Calculations on perovskite SrTiO$_3$:Ba (3 Ba_Sr per 4 f.u.) (lowest arrangement found, (001) film clamped to the lattice of SrMoO3, space group Pm, pseudocubic axes a ≤ b, single domain at 0 K and fixed strain) with PBEsol (remark: the same calculation in r2SCAN+rVV10 missed its lab check; functionals disagree over twofold along one direction; for one orientation of the dopants; the cell is polar, so this may be a frozen ferroelectric's response; omits the quantum motion that keeps real SrTiO3 non-polar) yield a smallest eigenvalue of the static dielectric tensor of 43.3, a middle eigenvalue of the static dielectric tensor of 95.3 and a largest eigenvalue of the static dielectric tensor of 131.

With PBEsol ΔSCF on r²SCAN+rVV10 geometries, we obtain for an O atom (in C4H10AlO4; bonded to C and Al; accepting an H bond from O) of the adsorbed product of the step O-AlMe(OiPr)* + O3 → O-AlMe(OCMe2-OOOH)* (earlier: AlMe2(OiPr) monomer binds at O-H and loses Me as CH4) on (101)-oriented α-cristobalite SiO$_2$ with a single-silanol surface concentration of 4.9 × 10¹⁴ cm⁻² (surface coverage 0.61 nm⁻²) (remark: not checked against measurements; the product may have lower forms) a ΔBE(O 1s) vs. O bonded to C and Al in AlMe2(OiPr)(g) of 0.19 eV.

With ωB97M-V//PBE0-D3(BJ), we obtain for the gas-phase reaction AlHMe2 + H2O → AlHMe(OH) + CH4 (remark: not checked against measurements; the reactants first form a complex; the barrier from the reactants' complex may be much higher) a one-step activation enthalpy at 298 K relative to the separated reactants of -12.1 kJ/mol, an apparent Gibbs free energy barrier of the single step at 298 K and 1 bar, relative to infinitely separated reactants of 34 kJ/mol, an apparent Gibbs free energy barrier of the single step at 500 K and 1 bar, relative to infinitely separated reactants of 64 kJ/mol and an apparent Gibbs free energy barrier of the single step at 700 K and 1 bar, relative to infinitely separated reactants of 94 kJ/mol.

Calculations on the reaction [C6H5S]* + Ru(tmm)(CO)3 → [C6H5S]Ru(tmm)(CO)2* + CO (Ru(tmm)(CO)3 = tricarbonyl(trimethylenemethane)ruthenium) at a full inhibitor layer of benzenethiol (bound by PhSH + NH2* → C6H5S* + NH3; 3.4 per nm²) on amorphous Si$_3$N$_4$ with 4.3×10¹⁴ cm⁻² NH$_2$ and 4.3×10¹⁴ cm⁻² NH (A = 1.16 nm² per cell) with HSE06-D3(BJ)//r²SCAN+rVV10 (remark: not checked against measurements; its edge-sharing tetrahedra may be unusually reactive; one patch of a glass that a learned potential made; the slab has a lower form) yield an E(adsorbed products) − E(separated reactants) of 2.09 eV and an overall energy change of reaction from isolated reactants to isolated products of 2.08 eV.

With transition-state theory on ωB97M-V//r²SCAN+rVV10 with a CCSD(T) cluster correction, we obtain for the reaction BCl3(g) + H* → BCl2* + HCl(g) (exchange with a surface group; the two bonds swap partners) at a surface Si atom on H-covered Si(001)-2×1 (2.36 nm² cell) (remark: not checked against measurements) a log rate (base 10, s⁻¹ per free site) with the gas at 1 Torr as the initial state, at 400 °C of -8.5, a log rate (base 10, s⁻¹ per free site) with the gas at 1 Torr as the initial state, at 600 °C of -6.0, a log rate (base 10, s⁻¹ per free site) with the gas at 1 Torr as the initial state, at 800 °C of -4.3, a log rate (base 10, s⁻¹ per free site) with the gas at 1 Torr as the initial state, at 1000 °C of -3.2, a common logarithm of the rate constant in s⁻¹ for the adsorbed reactant to cross the barrier at 400 °C of -0.1 and a common logarithm of the rate constant in s⁻¹ for the adsorbed reactant to cross the barrier at 600 °C of 2.7.

With r²SCAN, we obtain for a Ga atom (neighbours O at 1.83, 1.93 and 2.05 Å; nearest metal Ga at 3.18 Å; 1.82 Å from the defect) with the most spin in its sphere at an O vacancy (charge +1; the missing O was bonded to 3 Ga; nearest metals Ga at 1.8 Å, Ga at 2.1 Å, Ga at 2.6 Å, Ga at 3.1 Å and Ga at 3.1 Å) in amorphous gallium-zinc oxide (5:1 Ga:Zn) (remark: a learned potential made the glass; this form is never the stable one in HSE06) a s-orbital spin population in the atom's PAW sphere of 0.215 electrons, a p contribution to the atom's net spin in its projector augmented-wave (PAW) sphere of 0.118 electrons and a d-orbital spin population in the atom's PAW sphere of 0.002 electrons.

With rev-vdW-DF2, we obtain for Al(Me-amd) adsorbed on Al/Co-terminated CoAl(110) (Me-amd: N,N'-dimethylacetamidinate) an adsorbate net charge from Bader charge analysis of 0.97 e, a work function shift on adsorption at 1 adsorbate per 0.91 nm² of -1.62 eV and an upper end of the adsorbate's harmonic vibrational spectrum of 3054 cm^-1.

Calculations on the aqueous-phase conversion of [Bi(H$_2$O)$_8$]³⁺ to [Bi(C$_3$H$_4$N$_2$)(OH)(H$_2$O)$_5$]²⁺ by uptake of C$_3$H$_3$N$_2$⁻ and loss of 2 H$_2$O (ligand, in any protonation state: imidazole) with DLPNO-CCSD(T)/CBS//B3LYP-D4 plus ωB97M-V/SMD solvation with no outer waters (remark: the same calculation in ωB97M-V/SMD missed its lab check; the method's mean absolute error on like measurements is 9.5 log units) yield a lg K for complex formation at 25 °C of 24.4.

With ωB97M-V//r²SCAN+rVV10, we obtain for the reaction MoOCl4 → MoOCl3* + Cl* on amorphous WO$_3$ with an OH density of 4.1 nm⁻², as a model of native W oxide (A = 1.46 nm² per cell) (remark: not checked against measurements; one patch of a glass that a learned potential made) an E(adsorbed products) − E(separated reactants) of -1.20 eV.

With r²SCAN+rVV10, we obtain for (tert-butylimido)tris(dimethylamido)tantalum adsorbed on clean Mo(110) surface (A = 1.12 nm² per cell) a change in the cell's dipole moment on adsorption (positive if its positive end points outward) of 0.96 e Å, a work function change upon adsorption of -1.60 eV, a vibrational zero-point term in the adsorption energy of -0.02 eV and a harmonic-limit adsorption entropy at 250 °C, 1 bar of -298 J/(mol K).

Calculations on an O vacancy near the a-Al$_2$O$_3$/c-In$_2$O$_3$(001) (bixbyite) interface (1.9 Å into the amorphous Al2O3 from interface 1, total charge 0, reaction: the O vacancy + H2 → 2 H on its cations) with HISS (remark: one path at one site in one model; not checked against measurements) yield an E$_{FS}$ − E(site⁰) − E(H$_2$, gas) of -0.46 eV.

Calculations on the band of the symmetric C-H stretch of CH3 bonded to C (one mode per cell) at the reacting site after the step EtSH → SEt* + H* (EtSH dissociates at a bond to H) on clean Co(0001) surface (in-plane cell area of 0.8 nm²) with rev-vdW-DF2 (remark: the product may have lower forms) yield an avg. bond length (stretching bonds) of 1.103 Å.

Calculations on Ir(CH$_2$CHCH$_2$)(CO)$_3$ adsorbed on Ir(211) already carrying 5.5 H adatoms per square nanometre (in-plane cell area 1.82 nm²) with rev-vdW-DF2 (remark: an adsorbed state may be short-lived; only a state on top of the layer, and a chemisorbed one may have been missed; it may split as it lands) yield a length of the longest Ir-C bond within the adsorbed species of 2.24 Å, a C–C bond distance in the adsorbate of 1.43 Å and a length of the longest C-O bond within the adsorbed species of 1.16 Å.

With r²SCAN, we obtain for an H atom (of a hydroxyl; nearest O at 0.983 and 1.97 Å; its O has Ga at 1.92 Å (which has 4 O), Ga at 1.92 Å (4 O)) at interstitial H (charge -1; as a hydroxyl; nearest metals Ga at 2.3 Å, Ga at 2.4 Å, Ga at 3.0 Å, Ga at 3.0 Å and Ga at 3.1 Å) in low-density a-InGaZnO$_4$ (ρ = 5.53 g/cm³) (remark: such values missed their lab check, which had only other elements; a learned potential made the glass; metals trap two of the electrons, and in HSE06 such forms are almost never as stable as charge +1; includes a lasting rearrangement of the glass) a ²H quadrupolar coupling constant (C_Q) of 0.241 MHz and an electric field gradient asymmetry parameter of 0.10.

With rev-vdW-DF2, we obtain for Mo/N-terminated β-Mo$_2$N(001) with adsorbed MoF an adsorbate net charge from Bader charge analysis of -0.10 e, a work function shift on adsorption at 1 adsorbate per 1.08 nm² of 0.68 eV and an upper end of the adsorbate's harmonic vibrational spectrum of 622 cm^-1.

Calculations on tetrakis(dimethylamido)hafnium adsorbed on a full inhibitor layer of hexanethiol (bound by HexSH + OH* → C6H13S* + H2O; 4.2 per nm²) on amorphous HfO$_2$ with 6.7×10¹⁴ OH/cm² (surface cell area 1.19 nm², p = 10 Pa) with transition-state theory on optB88-vdW//r²SCAN+rVV10 (remark: not checked against measurements; one patch of a glass that a learned potential made; with estimated vibrations) yield a log10 of the fractional coverage of physisorbed or chemisorbed intact molecules in equilibrium with the gas at 250 °C, not counting reactions of -6.3.

Calculations on a C atom (bonded to 3 H and Al; one of 2 alike) of intact adsorbed AlMe3 on pristine CoSi$_2$(111) terminated by a complete Si–Co–Si triple layer (surface coverage 0.91 nm⁻²) with PBEsol ΔSCF on r²SCAN+rVV10 geometries (remark: not checked against measurements; at best metastable, as a reacted form is lower) yield a ΔBE(C 1s) vs. C bonded to 3 H and Al in AlMe3(g) (adsorbate-free surface work function added) of -1.39 eV.

With HSE06+rVV10 on r²SCAN+rVV10 geometries, we obtain for one Cr atom on free-standing monolayer 1T-PtSe2 with two Se vacancies, one in each face and as close as they can be (remark: not checked against measurements; may not be converged; a trap on the path costs more to leave; leaving the opening costs more) an activation energy for penetration of the sheet from the site where it lands of 0.50 eV.

Calculations on a free-standing 1.07 nm thick (111) film of AlNi in Pm-3m (13 atomic planes, Al termination on each side, ordered Cl adsorption on the top surface at 7.1 atoms nm⁻², [10-1] transport at 300 K) with PBEsol on rescaled r²SCAN geometries (remark: not checked against measurements) yield a ballistic conductance per unit width of 9.45 G₀/nm, a Sharvin conductance per unit area of 0.682 ×10¹⁵ S/m², an area-normalized ballistic conductance relative to bulk of 0.661, a σ/σ$_{bulk}$ (same constant τ) of 0.511 and a ballistic conductance normalized to the clean-film value in the same crystallographic direction of 0.997.

Calculations on As$_\text{Zr}$ in monoclinic ZrO$_2$ in P2$_1$/c (charge -2, spin 1/2, about C1 symmetry, nucleus: Zr with 7 O at 2.06 to 2.28 Å, 3.16 Å from the atom with the most spin) with DD-PBE0 on HSE06 geometries (remark: this charge is never the stable one; the isotropic part is numerically unsure by about 3 MHz; the isotropic part lacks core polarization) yield a ⁹¹Zr isotropic hyperfine coupling constant of 5.41 MHz.

Calculations on gaseous Ge(dmamp) (name: (1-dimethylamino-2-methyl-2-propoxo)germanium) with ωB97M-V//ωB97X-D3(BJ) yield a Ge 4p character of the vertically ionized orbital of 88 %, an O 2p character of the vertically ionized orbital of 7 % and an RMS radius of the vertically ionized orbital of 1.8 Å.

With r²SCAN+rVV10, we obtain for t-Hf$_{0.5}$Zr$_{0.5}$O$_2$:La (P42/nmc) with 12.5% La on the cation sublattice and 3.12% charge-compensating V_O on the O sublattice (epitaxial constraint: polar phase (111), biaxial strain 0%, orientation of lowest energy for this phase, 1 SQS, Hf$_{14}$Zr$_{14}$La$_4$O$_{62}$) (remark: the tetragonal cell is distorted, and is tetragonal only on average) a mean Z* of La of 4.22 e, a mean Z* of Hf of 5.22 e, a mean Z* of Zr of 5.37 e and a mean Z* of O of -2.66 e.

With rev-vdW-DF2, we obtain for an ordered monolayer of the alkyne C10H18 (R-C≡CH → RCC* + ½ H2, R = octyl) on bare Cu(100) surface (remark: not checked against measurements; a small difference, which magnifies errors) a grafting energy per additional molecule between grafting densities of 3.94 and 4.51 nm⁻² (negative = favourable) of -1.2 eV and a grafting energy per additional molecule between grafting densities of 4.51 and 5.26 nm⁻² (negative = favourable) of -1.6 eV.

Calculations on the reaction Mo(CO)6 → Mo(CO)5* + CO at a full inhibitor layer of butanoic acid (bound by nPrCOOH + OH* → C4H7O2* + H2O; 4.5 per nm²), less one molecule per cell, on amorphous Al$_2$O$_3$ with 7.2×10¹⁴ OH/cm² (A = 1.11 nm² per cell) with ωB97M-V//r²SCAN+rVV10 (remark: not checked against measurements; an unconfirmed saddle; one patch of a glass that a learned potential made; the reference layer relaxed to a lower form; the slab has a lower form) yield a transition-state energy relative to the separated reactants of 0.99 eV and a barrier height measured from the adsorbed state of 1.97 eV.